DFT (r2SCAN) run on hexagonal vanadium(II) selenide (No. 194) (remark: without LO-TO splitting) finished: highest phonon wavenumber at q = 0 (without LO–TO splitting) = 258 cm-1
hybrid DFT (HSE06) run on rhombohedral Ca₃IrO₆ (No. 148), Ca 2p3/2 core level finished: core-electron binding energy (CEBE) measured from the VB top = 342.42 eV
r²SCAN+rVV10 run on rhombohedral CdIn₄P₄S (No. 160), at 300 K finished: frequency at 50% cumulative lattice thermal conductivity = 48 cm-1, frequency at 90% cumulative lattice thermal conductivity = 90 cm-1
HSE06 with spin–orbit coupling run on rhombohedral RbBiS₂ (No. 166), electrons finished: Seebeck coefficient (1e+18 cm⁻³ doping, 900 K) = -543 uV/K, Seebeck coefficient (1e+19 cm⁻³ doping, 900 K) = -347 uV/K, Seebeck coefficient (1e+20 cm⁻³ doping, 900 K) = -165 uV/K
r²SCAN with spin–orbit coupling run on hexagonal MoNiP₂ (No. 194) (remark: The undoped crystal's own electrons and holes change the coefficient by 10 μV/K or more up to 10²¹ per cm³ at 300 K, up to 10²¹ at 600 K and up to 10²¹ at 900 K, and the second set's often at heavier doping and lower temperature too. Those values, of which some even have their sign reversed, hang on the overlap, and on giving electrons and holes the same relaxation time. r2SCAN can close a real gap. HSE06 gives these bands no gap) finished: intrinsic carrier density at room temperature = 2e+21 per cm³, intrinsic carrier density at 600 K = 2e+21 per cm³, intrinsic carrier density at 900 K = 2.2e+21 per cm³
r²SCAN+rVV10 run on AgI (P63mc) (remark: without LO-TO splitting) finished: highest phonon wavenumber at q = 0 (without LO–TO splitting) = 135 cm-1
r²SCAN with spin–orbit coupling run on walstromite (BaCa₂Si₃O₉), holes finished: maximum power factor divided by relaxation time at room temperature = 12 ×10¹⁰ W/(m K² s), maximum power factor divided by relaxation time at 600 K = 9.2 ×10¹⁰ W/(m K² s), maximum power factor divided by relaxation time at 900 K = 7.0 ×10¹⁰ W/(m K² s)
DFT (r2SCAN) run on monoclinic magnesium hydrogen selenite (No. 14), at 300 K finished: 100 × F_cubic/F_harmonic at classical thermal displacements = 17, percent of heat-carrying phonon scattering due to four-phonon processes = 24, coherence contribution to lattice thermal conductivity in percent = 12
r²SCAN+rVV10 run on tetragonal In₂SiTe (No. 122), at 600 K finished: lattice thermal conductivity = 2.6 W m-1 K-1, k_L (no isotope scattering) = 2.6 W m-1 K-1, phonon thermal conductivity for a grain size of 100 nm = 1.7 W m-1 K-1, phononic thermal diffusivity = 2.0 mm²/s, C_V = 1.29 MJ/(m³ K), heat-capacity-weighted anharmonic phonon linewidth as a percentage of frequency = 2.1
r²SCAN+rVV10 run on tetragonal LaCoSi (No. 129) finished: one-dimensional r.m.s. amplitude of vibration of lanthanum atoms at 0 K = 0.035 Å, one-dimensional r.m.s. amplitude of vibration of cobalt atoms at 0 K = 0.041 Å, one-dimensional r.m.s. amplitude of vibration of silicon atoms at 0 K = 0.048 Å
DFT (r2SCAN) run on K2PbP4O12 (I-4) finished: theoretical smallest same-k valence-to-conduction gap with SOC = 4.83 eV
r²SCAN+U run on monoclinic Ca₄VF₁₀ (No. 12) finished: one-dimensional r.m.s. amplitude of vibration of calcium atoms at 298 K = 0.080 Å, one-dimensional r.m.s. amplitude of vibration of vanadium atoms at 298 K = 0.080 Å, one-dimensional r.m.s. amplitude of vibration of fluorine atoms at 298 K = 0.096 Å
r²SCAN+rVV10 run on Sn3WO6 (C2/c) finished: frequency-pressure slope of the highest phonon mode = -3.4 cm-1/GPa, mode gamma of the highest-energy phonon = -0.12, min. Grüneisen γ (modes ≥ 50 cm-1) = -0.35, B = 32 GPa
DFT (r2SCAN) run on Heusler Pd₂MnAl (No. 225) finished: vibrational free energy F_vib at T = 50 K = 31 meV atom⁻¹, vibrational free energy F_vib at T = 100 K = 27 meV atom⁻¹, vibrational free energy F_vib at T = 200 K = 8 meV atom⁻¹, vibrational free energy F_vib at T = 298 K = -21 meV atom⁻¹, vibrational free energy F_vib at T = 600 K = -155 meV atom⁻¹, vibrational free energy F_vib at T = 1000 K = -392 meV atom⁻¹
r²SCAN+U run on ferric orthophosphate-II, at 600 K finished: lattice thermal conductivity = 4.4 W m-1 K-1, k_L (no isotope scattering) = 4.4 W m-1 K-1, phonon thermal conductivity for a grain size of 100 nm = 3.6 W m-1 K-1, phononic thermal diffusivity = 1.3 mm²/s, C_V = 3.31 MJ/(m³ K), heat-capacity-weighted anharmonic phonon linewidth as a percentage of frequency = 4.3
r²SCAN with spin–orbit coupling run on orthorhombic SrCuScSeS₂ (No. 63) (remark: The undoped crystal's own electrons and holes change the coefficient by 10 μV/K or more up to 10¹⁸ per cm³ at 900 K, and the second set's often at heavier doping and lower temperature too. Those values hang on the gap, and on giving electrons and holes the same relaxation time. r2SCAN usually makes a gap too narrow. HSE06 gives these bands a gap of 1.68 eV) finished: thermopower of the undoped material at 600 K assuming DOS-proportional scattering = -90 uV/K, thermopower of the undoped material at 900 K assuming DOS-proportional scattering = -120 uV/K
DFT (r2SCAN) run on BaCr5S8 (C2/m) finished: E_f = -1.2 eV per atom
DFT (r2SCAN) run on tetragonal Ta₂FeB₂ (No. 127) finished: rms thermal displacement of Ta atoms parallel to c at 298 K = 0.045 Å, rms vibrational amplitude of tantalum in a direction perpendicular to c at 298 K = 0.045 Å, rms thermal displacement of Fe atoms parallel to c at 298 K = 0.059 Å, rms vibrational amplitude of iron in a direction perpendicular to c at 298 K = 0.054 Å, rms thermal displacement of B atoms parallel to c at 298 K = 0.059 Å, rms vibrational amplitude of boron in a direction perpendicular to c at 298 K = 0.064 Å
r²SCAN+rVV10 and r²SCAN run on tetragonal MgHg₂CdSe₄ (No. 121) (remark: signs depend on the cell's orientation) finished: piezoelectric coefficient e14 = 0.36 C m⁻², piezoelectric coefficient e36 = 0.29 C m⁻²
DFT (r2SCAN) run on triclinic CeHf₇O₁₆ (No. 1) finished: P_sp = 46.8 μC/cm², upper bound on the polarization switching barrier = 53.9 meV atom⁻¹, upper bound on the polar well depth = 49.4 meV atom⁻¹, ideal polarisation reversal field (upper limit) = 67.5 MV/cm, total-energy difference E(nonpolar reference) − E(polar) = 49.4 meV atom⁻¹
r²SCAN and r²SCAN+rVV10 run on triclinic Ag₂AsPSe₄ (No. 1) finished: index of refraction (polarization at polar angle 89° from z, azimuth 50° from x) = 2.590, index of refraction (polarization at polar angle 29° from z, azimuth −42° from x) = 2.929, index of refraction (polarization at polar angle 61° from z, azimuth 140° from x) = 3.008
r²SCAN+rVV10 run on orthorhombic K₂PdP₂ (No. 63), at 300 K finished: lattice thermal conductivity = 1.2 W m-1 K-1, k_L (no isotope scattering) = 1.2 W m-1 K-1, phonon thermal conductivity for a grain size of 100 nm = 1.0 W m-1 K-1, phononic thermal diffusivity = 0.82 mm²/s, C_V = 1.50 MJ/(m³ K), heat-capacity-weighted anharmonic phonon linewidth as a percentage of frequency = 3.4
r²SCAN+rVV10 run on SrGa2Se2S2 (Cccm), at 300 K finished: lattice thermal conductivity = 3.1 W m-1 K-1, k_L (no isotope scattering) = 3.2 W m-1 K-1, phonon thermal conductivity for a grain size of 100 nm = 2.1 W m-1 K-1, phononic thermal diffusivity = 2.0 mm²/s, C_V = 1.54 MJ/(m³ K), heat-capacity-weighted anharmonic phonon linewidth as a percentage of frequency = 1.7
DFT (r2SCAN) run on double perovskite Ba₂ZnMoO₆, at 300 K finished: frequency at 50% cumulative lattice thermal conductivity = 83 cm-1, frequency at 90% cumulative lattice thermal conductivity = 258 cm-1
DFT (r2SCAN) run on trigonal BaGeTeO₆ (No. 149) finished: low-frequency dielectric constant = 10
DFT (r2SCAN) run on Bi4V2O11 (Cm) finished: powder d_eff = 6.28 pm/V, largest nonlinear optical coefficient d with fundamental and second harmonic polarised in the same direction = 8.42 pm/V, Miller's delta = 0.088 pm/V
DFT (r2SCAN) run on monoclinic zirconium(IV) fluoride (No. 14), at 300 K finished: lattice thermal conductivity = 4.2 W m-1 K-1, k_L (no isotope scattering) = 4.2 W m-1 K-1, phonon thermal conductivity for a grain size of 100 nm = 3.4 W m-1 K-1, phononic thermal diffusivity = 1.5 mm²/s, C_V = 2.84 MJ/(m³ K), heat-capacity-weighted anharmonic phonon linewidth as a percentage of frequency = 2.7
DFT (r2SCAN) run on tetragonal Ca₂OSe (No. 129) (remark: has imaginary modes; without LO-TO splitting) finished: highest phonon wavenumber at q = 0 (without LO–TO splitting) = 453 cm-1
HSE06 with spin–orbit coupling run on tetragonal CaAgSeF (No. 129), holes finished: maximum power factor per unit relaxation time (PF/τ) for Seebeck magnitudes ≥ 100 μV/K at room temperature = 16 ×10¹⁰ W/(m K² s)
DFT (r2SCAN) run on rhombohedral magnesium hafnate (No. 161) finished: max. polar LO freq. = 745 cm-1
r²SCAN with spin–orbit coupling run on Ba3Zr2TiO9 (P-3m1), holes finished: Seebeck coefficient (1e+18 cm⁻³ doping, 600 K) = 811 uV/K, Seebeck coefficient (1e+19 cm⁻³ doping, 600 K) = 613 uV/K, Seebeck coefficient (1e+20 cm⁻³ doping, 600 K) = 415 uV/K, Seebeck coefficient (1e+21 cm⁻³ doping, 600 K) = 218 uV/K
HSE06 with spin–orbit coupling run on tetragonal Ag₂HgGeTe₄ (No. 82) finished: thermopower of the undoped material at room temperature assuming DOS-proportional scattering = -528 uV/K, thermopower of the undoped material at 600 K assuming DOS-proportional scattering = -256 uV/K, thermopower of the undoped material at 900 K assuming DOS-proportional scattering = -176 uV/K